When BaPbSi2O6 (Fm-3m) is calculated with DFT-HSE06, the electronic permittivity is 4.69, the lowest optical vibration at Γ is -125 cm⁻¹ and the highest vibration at Γ, with the longitudinal shift is 737 cm⁻¹.